zinc-blende GaP, C diffusing interstitially, q = +2 by r2SCAN → migration barrier (in all three dimensions) 1.21 eV
Al3 N4 Ti1 (space group Pm-3m, #221), N vacancy migration, path: the easiest by r2SCAN on a learned potential's paths → migration barrier 4.38 eV
zinc-blende InP, Au diffusing interstitially, q = +1 by r2SCAN → migration barrier (in all three dimensions) 0.66 eV
fcc Rh, V_Rh-mediated Pt_Rh diffusion by r2SCAN → migration barrier (in all three dimensions) 1.89 eV, top of the highest hop in which the guest moves 1.82 eV, activation energy of diffusion 3.58 eV, vacancy formation energy 1.81 eV, solute-vacancy binding energy (positive if they attract) 0.11 eV
LiTaO3 (space group R3c), Si migration by the interstitial mechanism, rhombohedral, charge +4 by r2SCAN → migration barrier (in all three dimensions) 2.49 eV
hexagonal BN, Mo diffusing interstitially, q = +2, unpaired electrons: 2 by HSE06 → migration barrier (within the (0 0 1) plane) 1.81 eV
Nb4 O15 Sr5 (space group P-3c1, #165), Sr vacancy migration, ion charge: 2, path: the easiest by r2SCAN on a learned potential's paths → migration barrier 0.64 eV
zinc-blende CdTe, H diffusing interstitially, q = +1 by RPA+ on r2SCAN's orbitals (remark: this method missed its lab check) → migration barrier (in all three dimensions) 0.69 eV
ordered zinc-blende SiGe, P diffusing interstitially, q = +1 by HSE06 → migration barrier (in all three dimensions) 0.47 eV
α-quartz GeO2, F diffusing interstitially, q = +1 by r2SCAN (remark: this method missed its lab check) → migration barrier (along [0 0 1]) 0.99 eV
Li1 Rb1 S3 Th1 (space group Cmcm, #63), Li vacancy migration, ion charge: 1, path: the easiest by HSE06 on a learned potential's paths → migration barrier 1.49 eV
zinc-blende GaAs, V_As-mediated Te_As diffusion, q = -2 by HSE06 (remark: this method missed its lab check) → migration barrier (in all three dimensions) 3.15 eV
diamond-cubic C, V_C-mediated Ge_C diffusion, q = -2 by HSE06 (remark: this method missed its lab check) → migration barrier (in all three dimensions) 8.47 eV
rock-salt MgO, V_O-mediated N_O diffusion, q = -1 by RPA+ on HSE06's orbitals (remark: this method missed its lab check) → migration barrier (in all three dimensions) 5.37 eV
WS2 (space group P63/mmc), La migration by the interstitial mechanism, bulk 2H, charge +3 by HSE06 (remark: r2SCAN's barrier changed by -0.44 eV from the smaller supercell to the larger, so it may not be converged in the cell's size) → migration barrier (within the (0 0 1) plane) 1.87 eV
Ta3AlC2 (space group P63/mmc), Al migration by the vacancy mechanism, path: the easiest by r2SCAN on a learned potential's paths → migration barrier 0.66 eV
Ga2O3 (space group C2/m), N migration by the interstitial mechanism, β-phase, charge +3 by r2SCAN → migration barrier (along [0 1 0]) 0.66 eV, upper bound on the migration barrier (within the (2 0 -1) plane) 1.86 eV, upper bound on the migration barrier (in all three dimensions) 2.00 eV
Si, B migration by the interstitial mechanism, diamond-cubic, charge -1 by RPA+ on HSE06's orbitals (remark: HSE06's gap at that k-point is only 0.35 eV in one structure, and the RPA is unsure at small gaps; The program warned of excitonic_instability and gap_may_close) → migration barrier (in all three dimensions) 0.59 eV
HfO2, Ni migration by the interstitial mechanism, polar orthorhombic, charge 0 by RPA+ on HSE06's orbitals (remark: this method missed its lab check) → migration barrier (along [0 0 1]) 1.00 eV
pyrochlore Y2Ti2O7 (space group Fd-3m), O migration by the vacancy mechanism, charge: -2, path: the easiest by r2SCAN on a learned potential's paths → migration barrier 0.31 eV
N1 Ti1 Zr2 (space group Immm, #71), N vacancy migration, path: the easiest by r2SCAN on a learned potential's paths → migration barrier 2.51 eV
diamond-cubic Ge, Pd diffusing interstitially, q = 0 by r2SCAN → migration barrier (in all three dimensions) 0.07 eV
YF3, Y migration by the vacancy mechanism, orthorhombic, charge -3 by r2SCAN (remark: not checked against measurements) → migration barrier (one hop, over the shortest distance, 3.59 Å) 2.83 eV
rutile SnO2, Mn diffusing interstitially, q = +2, unpaired electrons: 5 by HSE06 → migration barrier (along [0 0 1]) 0.15 eV